Computed values

Task: estimate the r2SCAN+rVV10 result for the band of the O-H stretch of hydrogen-bonded OH bonded to Si (mixed with the O-H stretch of weakly hydrogen-bonded OH bonded to Si; the higher in wavenumber of 2 such; one mode per cell) at the reacting site before the step O-H* + O-Si(nPr)Cl2* → (O)2Si(nPr)Cl* + HCl (earlier: Si(nPr)Cl3 binds at O-H and loses Cl as HCl) on amorphous SiO2 with 4.1 OH per nm² (1.5 nm² cell) (remark: such values missed their lab check in r2SCAN+rVV10; one small patch, and a learned potential made the glass; rough for a hydrogen-bonded group).
Answer: anharmonic wavenumber ν̃_anh (Morse approximation) 3535 cm^-1

Task: estimate the r2SCAN on r2SCAN+rVV10 geometries result for a surface Ta atom (bonded to H and 10 Ta, and to N of the adsorbate; 0.1 Å above the adsorbate-free surface's top heavy atom) beside reacted SiMe2(NMe2)2 (split into C4H12NSi (on Ta), C2H5N (on Ta) and H (on Ta)) on pristine Ta(110) (adsorbed at a surface density of 0.81 × 10¹⁴ per cm²) (remark: other products may be lower).
Answer: net Bader charge of the tantalum atom in the ground state 0.47 e and final-state Bader charge of Ta, including the core-hole charge -0.24 e

Task: estimate the HSE06 ΔSCF on r2SCAN geometries result for an In atom (neighbours O at 2.11, 2.14, 2.15, 2.20, 2.24 and 2.30 Å; nearest metal Ga at 2.96 Å; 3.69 Å from the defect) at interstitial H (charge +1; as a hydroxyl; nearest metals In at 2.7 Å, In at 2.7 Å, In at 2.8 Å, In at 2.9 Å and In at 3.0 Å) in amorphous In-Ga oxide (In:Ga = 3:1) (remark: not checked against measurements; a learned potential made the glass; includes a lasting rearrangement of the glass; without the cell's charged background, about 0.2 eV higher per unit of positive charge).
Answer: In 3d BE shift vs. mean In BE of the defect-free film -0.22 eV

Task: estimate the optB88-vdW//rev-vdW-DF2 result for CHC(O)CHC(CH)O* + O* -> CHC(O)CC(CH)O* + OH* on Ir (100) (remark: the same calculation in rev-vdW-DF2 missed its lab check).
Answer: E_TS − E_IS, with the reactants adsorbed separately as the initial state 1.64 eV

Q: What does PBEsol on r2SCAN geometries give for vanadium replacing silicon in TiSi2 (Fddd, #70) (remark: not checked against measurements)?
A: The defect formation energy of dissolved V, chemical potentials fixed by bulk V and bulk Si is 1.49 eV.

Task: estimate the DFT (r2SCAN) result for an O atom (bonded to 1 Ga and 2 Zn at 1.85 to 1.93 Å) in amorphous mixed oxide of indium, gallium and zinc in the atomic proportions 1:1:4 (non-defective cell, melt-quench realization 5) (remark: such values missed their lab check; a learned potential made the glass).
Answer: ¹⁷O C_Q 4.18 MHz and electric field gradient asymmetry parameter 0.68

Q: What does r2SCAN on r2SCAN+rVV10 geometries give for an O atom (bonded to As and 2 Ga of the surface) of reacted O3 (split into O2 (on As and Ga) and O (on As and Ga)) on bare (110) face of In0.5Ga0.5As (adsorbed at a surface density of 0.69 × 10¹⁴ per cm²) (remark: the alloy is an ordered stand-in; other products may be lower)?
A: The net Bader charge of the oxygen atom in the ground state is -1.23 e, the final-state Bader charge of O, including the core-hole charge is -0.79 e and the adsorbate's uptake of Bader electrons in response to core ionisation (overstates the charge transfer) is 0.51.

Q: What does HSE06 on r2SCAN geometries give for Si (P63/mmc, #194) (hexagonal-diamond structure, in shear on (0001) along [2-1-10], other stresses relaxed) (remark: the same calculation in r2SCAN missed its lab check)?
A: The theoretical strength in shear τ_th (estimated at the strain of the r²SCAN stress peak) is 11.5 GPa.

Q: What does r2SCAN on HSE06 geometries give for indium at a substitutional site in diamond (C) (charge 0, spin 1/2, about C3v symmetry, nucleus: C with 4 C at 1.52 to 1.55 Å, 2.27 Å from the atom with the most spin, mean of 3 alike) (remark: in a test radical the isotropic part was over 25% off the all-electron value)?
A: The isotropic ¹³C hyperfine coupling constant is 31.2 MHz and the dipolar ¹³C hyperfine coupling constant T (A∥ = a_iso + 2T) is 5.79 MHz.

Task: estimate the DFT (r2SCAN) result for P at the [1-10] Σ11 (113) symmetric tilt grain boundary in bcc Mo (on the most open Mo site of the GB, 1 solute/0.99 nm²) (remark: this method missed its lab check).
Answer: segregation energy relative to a substitutional site in bulk Mo (negative = favorable segregation) 0.07 eV

Task: estimate the rev-vdW-DF2 result for CH2CH2OH* on PF3-precovered Rh(111), 3.0 PF3 nm⁻² (in-plane cell area 1.01 nm²).
Answer: net Bader charge of the adsorbate -0.04 e, ΔWF on adsorption -0.49 eV and highest adsorbate normal-mode frequency (harmonic approximation) 3552 cm^-1

Task: estimate the HSE06 on r2SCAN+rVV10 geometries result for cubic (B1) Al0.75Sc0.25N with 8.33% cation-site Ti and 8.33% anion-site C substitution (unstressed, disorder represented by a single Al32Sc12Ti4C4N44 quasirandom cell) (remark: the same calculation in r2SCAN+rVV10 missed its lab check).
Answer: energy referenced to the wurtzite polymorph 124.9 meV per formula unit

Task: estimate the optB86b-vdW on r2SCAN geometries result for potassium diffusion via vacancies in Nb4N3 (I4/mmm, #139) (Nb-site substitutional–vacancy pair, vacancy also on the Nb site) (remark: not checked against measurements; activation energies built on it missed their lab check).
Answer: migration energy in the (001) plane 3.62 eV, upper bound on the migration barrier for three-dimensional diffusion 4.69 eV and peak energy of the highest impurity–vacancy exchange step, measured from the most strongly bound impurity–vacancy pair 2.88 eV

Q: What does ωB97X-D3(BJ) give for the reactant complex of the gas-phase ligand exchange Ni(CH2CHCH2)Cp + Ga(CH3)3 → Ni(CH3)Cp + Ga(CH2CHCH2)(CH3)2 (multiplicity: singlet)?
A: The r(Ni–C) of the scissile bond is 1.96 Å, the MBO of the Ni–C bond that breaks in the reaction is 2.00, the r(Ga–C) of the scissile bond is 1.98 Å, the MBO of the Ga–C bond that breaks in the reaction is 1.04, the d(Ni–C) for the bond formed by the reaction is 3.73 Å and the Mayer bond order of the Ni–C bond formed in the reaction is 0.00.

Task: estimate the DFT (r2SCAN) result for a Ga atom (bonded to 4 O; 3.32 Å from the defect) at interstitial H (charge -1; as a hydroxyl; nearest metals Ga at 2.5 Å, Ga at 2.5 Å, Ga at 2.7 Å, Ga at 3.2 Å and Ga at 3.2 Å) in glassy Ga2O3 (remark: such values missed their lab check; a learned potential made the glass; metals trap two of the electrons).
Answer: quadrupole interaction constant C_Q of the ⁷¹Ga nucleus -11.6 MHz and electric field gradient asymmetry parameter 0.11

Task: estimate the BEEF-vdW on rev-vdW-DF2 geometries result for an ordered monolayer of the thiol C11H25NS (R-SH → RS* + ½ H2, R = 11-aminoundecyl) on pristine W(110) (coverage 4.04 molecules nm⁻², 2 per surface cell) (remark: this kind of calculation missed its lab check; such changes were mostly too negative).
Answer: work function difference (coated minus uncoated) -2.41 eV

Q: What does DFT (r2SCAN) give for GaAs:P (F-43m, [P] = 1.4×10²¹ cm⁻³, 6.25% of the As sublattice) (regular array of uncharged dopant atoms, r2SCAN-optimized cell of the undoped host, site point group -43m) (remark: not checked against measurements)?
A: The average distance from P to its nearest neighbors is 2.392 Å, the deviation of the phosphorus position from the ideal site is 0.00 Å and the avg. NN bond length of the replaced host atom (undoped) is 2.454 Å.

Task: estimate the binary-encounter-Bethe (BEB) theory on G0W0 levels//ωB97X-D3(BJ) result for gaseous CuS (name: copper monosulfide) (remark: not checked against measurements).
Answer: k_iz (Maxwellian, T_e = 2 eV) 4e-16 m³/s, k_iz (Maxwellian, T_e = 3 eV) 2.6e-15 m³/s, k_iz (Maxwellian, T_e = 5 eV) 1.3e-14 m³/s and k_iz (Maxwellian, T_e = 10 eV) 5.8e-14 m³/s

Task: estimate the CCSD(T) with measured sublimation enthalpies result for the reaction Ru(PhEt)(chd)(g) + 35/6 O3(g) → Ru(s) + C6H6(g) + 8 CO2(g) + 9/2 H2(g) + 3/2 H2O(g) (PhEt: ethylbenzene, chd: 1,3-cyclohexadiene).
Answer: reaction enthalpy ΔH at T = 298 K -46.30 eV

Task: estimate the HISS result for P on O's site in wurtzite ZnO (P63mc) (net spin 0 μB at charge +5 and 1 μB at charge +4, in a metastable form at charge +5) (remark: it has rearranged away from the named sites; the same atoms are lower as another defect; one charge is never the lowest (negative U); an unsure charge correction; such values missed their lab check).
Answer: relaxation energy in charge state +5, from the equilibrium geometry of charge state +4 1.39 eV, Huang–Rhys factor in charge state +5, starting from the geometry of charge state +4 76, 1D effective phonon energy ħΩ, charge +5, +5/+4 CCD 16 meV, 1D effective phonon energy ħΩ, charge +4, +5/+4 CCD 18 meV and emission FWHM at 0 K for hole capture in charge state +4 0.44 eV

Q: What does r2SCAN+rVV10 give for the β-Si3N4(10-10) surface bearing 4.5 NH2 and 4.5 NH per nm², with 3.0 HCl per nm² adsorbed (surface area of 1.32 nm² per cell)?
A: The Q_Bader (mean, before modification) of surface Si that ends up bonded to 1 added Cl is 3.21 e, the mean net atomic charge (Bader) after modification, surface Si with 1 added Cl neighbours is 3.17 e, the mean Si–N back-bond length before modification, for back bonds that stay intact, surface Si bonded to 1 of the added Cl is 1.733 Å and the d_bb(Si–N), mean over intact back bonds, after modification, surface Si bonded to 1 added Cl is 1.719 Å.

Task: estimate the HSE06 on r2SCAN geometries result for an H atom (neighbours Ga at 1.72 Å (which has 4 O), In at 1.84 Å (4 O); nearest O at 2.38 and 2.42 Å) at an O vacancy with one H 3.9 Å away (charge 0; as H on metal; the missing O was bonded to 1 In and 2 Ga; the metals nearest to the vacant site are Ga at 1.8 Å, In at 1.8 Å, Ga at 2.3 Å, In at 3.3 Å and Ga at 3.5 Å) in indium gallium oxide (amorphous, 1 In per 5 Ga) (remark: not checked against measurements; a learned potential made the glass; this form is never the stable one in HSE06).
Answer: isotropic hyperfine coupling a_iso(¹H) 2.4 MHz, smallest-magnitude eigenvalue of the ¹H hyperfine matrix 1.6 MHz, intermediate-magnitude principal value of the ¹H hyperfine tensor 1.8 MHz and A_max(¹H) (hyperfine principal value of largest magnitude) 4.0 MHz

Task: estimate the HSE06 on r2SCAN geometries result for an O atom (bonded to 1 In and 2 Ga at 1.84 to 2.07 Å) in indium gallium oxide (amorphous, 2 In per 1 Ga) (non-defective cell, melt-quench realization 6) (remark: such values missed their lab check; a learned potential made the glass).
Answer: ¹⁷O C_Q 4.23 MHz

Q: What does binary-encounter-Bethe (BEB) theory on G0W0 levels//ωB97X-D3(BJ) give for gaseous InCl3(NH3) (name: amminetrichloroindium) (remark: not checked against measurements)?
A: The k_iz (Maxwellian, T_e = 2 eV) is 3.7e-16 m³/s, the k_iz (Maxwellian, T_e = 3 eV) is 3.5e-15 m³/s, the k_iz (Maxwellian, T_e = 5 eV) is 2.4e-14 m³/s and the k_iz (Maxwellian, T_e = 10 eV) is 1.2e-13 m³/s.

Q: What does hybrid DFT (HSE06) give for interstitial O near the Al2O3/GaN(0001) interface (0.0 Å into the GaN from interface 2, the N face, (000-1), of GaN against Al2O3, bonded to 3 Ga at charge +2, bonded to 3 Al at charge -2) (remark: one site in one model; a metastable level; includes a wider rearrangement of the stack; the defect moves or rebonds away from this site; its depth differs with its charge; this method missed its lab check)?
A: The (+2/+1) charge transition level above the VBM of GaN is 1.75 eV, the E_c − E(+2/+1), GaN is 1.46 eV, the (+2/+1) charge transition level above the a-Al2O3 VBM is 3.19 eV, the separation between the amorphous Al2O3 conduction-band edge and the +2/+1 trap level, E_C − E_t is 2.25 eV, the (+1/0) charge transition level above the VBM of GaN is 0.95 eV and the E_c − E(+1/0), GaN is 2.26 eV.

Task: estimate the DFT (r2SCAN) result for an In atom (bonded to 5 O; 3.93 Å from the defect) at an O vacancy (charge 0; the missing O was bonded to 2 In and 2 Zn; nearest metals In at 1.5 Å, Zn at 1.9 Å, Zn at 2.4 Å, In at 2.5 Å and Zn at 2.9 Å) in indium zinc oxide (amorphous, 1 In per 2 Zn) (remark: such values missed their lab check, which had only other elements; a learned potential made the glass; includes a lasting rearrangement of the glass).
Answer: ¹¹⁵In quadrupole coupling C_Q (eQV_zz/h) 103 MHz and electric field gradient asymmetry parameter 0.45

Task: estimate the r2SCAN+rVV10 result for a regular silicon-silicon bond near the interface of SiO2 with (001) silicon (structural model 3) (1.6 Å into the Si from interface 1, total charge 0, reaction: Si-Si + NH3 → Si-NH2 + H-Si) (remark: one path at one site in one model; more than one step, with one saddle converged; not checked against measurements).
Answer: forward activation energy 2.75 eV and reverse barrier 1.68 eV

Task: estimate the HSE06 on r2SCAN+rVV10 geometries result for F-doped 2H-MoS2 (P63/mmc, 6.25% of S sites substituted, 2.3×10²¹ cm⁻³) (bulk, supercell with neutral dopants, fixed undoped r2SCAN+rVV10 lattice, Wyckoff site symmetry m, spin-orbit coupling omitted) (remark: not checked against measurements; another form is close in energy, and other methods may prefer it).
Answer: majority-spin energy shift due to doping of the lowest-lying state of the split conduction band bottom -0.219 eV, spectral weight (lowest level of the split CB edge, majority spin) 19 %, ΔE on doping (2nd-lowest sublevel of the split CB edge, majority spin) -0.053 eV, spectral weight of the second-lowest component of the split conduction band edge, spin majority 19 %, ΔE on doping of the third-lowest level into which the CB edge splits, majority spin 0.065 eV and w_3 of the split conduction band minimum (majority spin) 20 %

Task: estimate the hybrid DFT (HSE06) result for silicon replacing aluminum in corundum (Al2O3) (total magnetic moment 0 μB for q = -1 and 1 μB for q = -2) (remark: it has rearranged away from the named sites; from an extrapolated curve; such barriers missed their lab check, and real ones can be far lower).
Answer: classical electron-capture energy barrier from the crossing of the configuration-coordinate curves, initial charge -1 0.53 eV and Marcus electron-capture barrier, q = -1 0.45 eV

Q: What does harmonic transition-state theory on optB88-vdW//rev-vdW-DF2 give for SiH2Cl2* → SiH2Cl* + Cl* on CsCl-type RuSi(110), Ru/Si termination, 2.1 C(CH2)3 per nm² precoverage (0.97 nm² cell, tmm: trimethylenemethane) (remark: the same calculation in rev-vdW-DF2 missed its lab check on clean surfaces' barriers; the surface itself rearranges; the layer rearranges into a higher form than its reference, and a lower one may exist; an adsorbed state may be short-lived; it may split as it lands; the barrier may be far too high, as the path may not begin at the reactant's lowest pose)?
A: The log10 of the rate constant of the forward reaction in s⁻¹ at 200 °C is 7.1, the log10 of the rate constant of the forward reaction in s⁻¹ at 300 °C is 8.0 and the log10 of the rate constant of the forward reaction in s⁻¹ at 400 °C is 8.7.

Task: estimate the LC-ωPBE-D3(BJ)/SMD//B3LYP-D4 result for In-O bond breaking by HCl(aq) in In2O3 modeled as an InCl2(H2O)-OIn(OH)2(H2O) cluster (route starting with metal binding of the new group, in 1 M pre-associated etchant with 3 extra explicit solvent waters) (remark: this method missed its lab check; the metal has fewer neighbors than in many solids, so may react far more easily than its film; the metal may hold too few waters; ωB97M-V's barriers on metals are below measured ones; forms with a further bridge, which can be much lower, were left out).
Answer: maximum Gibbs energy rise from the reactants or any minimum to a later transition state at 25 °C 39.0 kJ/mol and log10 of the reaction rate per bond in 1/s from the Eyring equation at 25 °C with the preassociated etchant complex at 1 M 6.0

Q: What does DFT (r2SCAN) give for Cd dissolved in Ta2N (P-31m, #162) (chemical potentials bounded by the elemental phases or spontaneous vacancy formation, competing compounds not considered) (remark: not checked against measurements)?
A: The equilibrium E_a for interstitial diffusion from the ground-state site, Ta-rich is 7.02 eV and the equilibrium E_a for interstitial diffusion from the ground-state site, N-rich is 8.57 eV.